A (001)-oriented surface of Pb2P2S7 [C2] (film thickness 21.8 Å) was studied in PW91, where its ionization potential equals 5.70 eV.